TaSiGe2 in P3m1, #156 was studied in PBEsol, where its volume equals 22.4 Å³/atom.

Within PET-OMat-S (machine-learned potential), MnCr2CoB2 in Cm, #8 is found to have a volume of 9.0 Å³/atom.

In2AlGaAs4 in P3m1, #156 (at 6 GPa) was studied in PBE, where its computed smallest direct gap equals 0.216 eV.

Within PET-MAD-S 1.6 (machine-learned potential), BaSrMg4P4 in P-3m1 (remark: without LO-TO splitting) is found to have a highest zone-center phonon frequency of 365 cm-1.

Within PW91, Ca2ZrTiO6 in P4/mmm, #123 (remark: doubtful: it includes the strain energy of another functional's geometry) is found to have a formation energy of -3.14 eV/atom.

Within PBEsol, TaNbN2 in Pmm2, #25 (at 3 GPa) is found to have a density of states within about 0.2 eV of the Fermi level of 0.067 states/eV per atom.

PdNi3Ge2Si2 in Pm, #6 (+1% biaxial strain in the (001) plane) was studied in PET-MAD-S 1.6 (machine-learned potential), where its volume equals 13.4 Å³/atom.

GeSi3C6 in Cm was studied in rSCAN (remark: doubtful: it includes the strain energy of another functional's geometry), where its formation energy equals 0.54 eV/atom.